According to PBEsol, the neutral point defect Va_{Te} (next to 3 Cd and 1 Mn) in MnCdTe2 (Cm) (32 atoms per supercell) has a total magnetic moment per cell of 0.000 μB and a highest spin magnetic moment among all atomic sites of 4.136 μB. According to PBE+D3(BJ), the neutral point defect Va_{Ga} in GaIn3Se3S (P3m1) (32 atoms per supercell) (remark: doubtful: the moment doesn't fit the electron count, so bands are partly filled on this k-mesh) has a total magnetic moment per cell of 0.558 μB and a highest spin magnetic moment among all atomic sites of 0.037 μB. According to PBEsol, the point defect Fe_{Zr} in cubic ZrBaO3 (Pm-3m) (1 out of 8) has a total magnetic moment per cell of 4 μB and a highest spin magnetic moment among all atomic sites of 3.132 μB. At the r2SCAN level, the point defect Fe_{V} (site 2 of 2) in VTaP2 (C2) (16.7% Fe doping) shows a total magnetic moment per cell of 3.007 μB and a highest spin magnetic moment among all atomic sites of 2.751 μB. At the PBEsol level, the point defect Mo_{V} in VLuS4 (I41/amd) (1 out of 6) (remark: doubtful: the moment doesn't fit the electron count, so bands are partly filled on this k-mesh) shows a total magnetic moment per cell of 0.597 μB and a highest spin magnetic moment among all atomic sites of 0.199 μB. At the PBEsol level, the point defect Zn_{Ga} in a sheet of GaS (1 out of 18) shows a total magnetic moment per cell of 1 μB and a highest spin magnetic moment among all atomic sites of 0.118 μB. At the PBEsol level, the point defect N_{O} (site 2 of 3) in TiGe3O8 (C2/m) (4.17% N doping) shows a total magnetic moment per cell of 1 μB. According to r2SCAN, the point defect Ga_{Si} in trigonal kalsilite (AlKSiO4) (1 out of 6) has a total magnetic moment per cell of 1.002 μB and a highest spin magnetic moment among all atomic sites of 0.183 μB.